Crystal	Case	Theory	Remark	Distance from the vacancy to the nearest W atom after relaxation [angstrom]	Distance from the vacancy to the nearest O atom after relaxation [angstrom]	Distance from the vacancy to the nearest Hf atom after relaxation [angstrom]	Shortest O–W separation of the relocated O after relaxation [angstrom]	Distance from the moved O to the nearest O (after relaxation) [Å]
shorted metal-ferroelectric-metal structure of Pca2_1 HfO2(001) with W(110) as top and bottom electrodes	8 cation planes thick, bcc W strained to fit the film, abrupt single-domain model, polarization counted from cubic fluorite, polarized from bottom to top, with one O moved from the film's outermost layer into the electrode at the bottom interface, one per 79 Å², neutral cell	r2SCAN+rVV10	not checked against measurements	1.85	2.44	2.11	2.02	2.54